DFT results

rVV10 predicts that a (111) slab of L12 Fe<sub>3</sub>Ni (t<sub>film</sub> = 8.0 Å) has a density of states within about 0.2 eV of the Fermi level of 1.362 states/eV per atom, a spin polarisation near the Fermi level of -18.43 % and a largest spin moment on one atom of 2.581 μB.
HSEsol predicts that the (010) surface of Sb4Se3Te3 in Immm (9.1 Å film) has a work function of 4.40 eV.
SevenNet-0 (machine-learned potential) gives neutral V<sub>Rb</sub> in RbBrCl<sub>2</sub> in No. 194 (relative to the pure elements, supercell of 32 atoms) a defect formation energy of 3.62 eV.
TM gives a (110) slab of CuAlGe in No. 216 (t<sub>film</sub> = 8.1 Å) a work function of 4.46 eV.
TM gives Ti<sub>2</sub>Rh<sub>2</sub>Ni<sub>2</sub>GaAl in No. 115 a density of states within about 0.4 eV of the Fermi level of 0.843 states/eV per atom.
PET-OMat-S+D3(BJ) (machine-learned potential) predicts that I<sub>S</sub> (next to 4 Cd) in CdHgSSe in No. 156 (site fraction 1/9) has a substitution energy of 0.26 eV.
HSE12s predicts that Cl<sub>F</sub> (next to 6 K) in FrK<sub>2</sub>F<sub>3</sub> in No. 164 (x_Cl = 16.7%) has a calculated widest gap near the Fermi level of 5.791 eV and a calculated gap between filled and empty levels of 5.791 eV.
HSE predicts that neutral S<sub>i</sub> in La<sub>4</sub>Cu<sub>4</sub>O<sub>4</sub>SSe<sub>3</sub> in No. 99 (32-atom simulation cell) has a calculated widest gap near the Fermi level of 1.950 eV and a calculated gap between filled and empty levels of 1.950 eV.
DFT-LDA predicts that SbIn<sub>3</sub>S<sub>6</sub> in No. 11 (remark: doubtful: it includes the strain energy of another functional's geometry) has an energy of formation of -0.63 eV per atom.
PBEsol+SOC predicts that Ge<sub>Mo</sub> in 2H-molybdenum(IV) telluride in No. 194 (site fraction 1/8) (remark: doubtful: the moment doesn't fit the electron count, so bands are partly filled on this k-mesh) has a net spin moment of the cell of 1.001 μB, a largest spin moment on one atom of 0.252 μB and a largest orbital moment on one atom, in size of 0.021 μB.
rVV10 predicts that vanadium at the Hf position (site 5 of 5) in Hf<sub>5</sub>Se<sub>7</sub>Te<sub>3</sub> in No. 156 (site fraction 1/15) has a lattice constant a of 3.825 Å, a lattice constant c of 32.03 Å, a mean distance from the doped site to its 6 nearest neighbours of 2.711 Å and a change in volume per atom of -1.066 %.
r2SCAN+SOC gives the (010) surface of Zr2Ta3Ge4 in P21/c (3.5 Å film) a density of states within about 0.2 eV of the Fermi level of 0.870 states/eV per atom.